{"compound": "Mg3CdO4", "space_group": "Cmmm", "method": "DFT (r2SCAN)", "isotropic shear modulus μ (Hill approximation) [GPa]": 98.11, "VRH-averaged elastic modulus E [GPa]": 244.2, "Poisson's ratio (Hill)": 0.244, "polycrystalline longitudinal sound velocity [km/s]": 7.617, "polycrystalline shear wave velocity [km/s]": 4.429, "Debye temperature (elastic) [K]": 671.4}
{"compound": "GaAlMg5Ca", "space_group": "#15", "method": "DFT (PBEsol)", "formation energy per atom [eV/atom]": -0.11}
{"compound": "AlLaTeSe", "space_group": "#6", "system": "ε_[010] = -2.25%, uniaxial", "method": "hybrid DFT (HSE06)", "distance from Se to its farthest first-shell neighbor [Å]": 2.565, "average transverse strain [%]": 0.724}
{"compound": "Sc8Ge2N2Se3S", "space_group": "#12", "method": "PET-OMAD-S (machine-learned potential)", "bulk elastic modulus [GPa]": 100}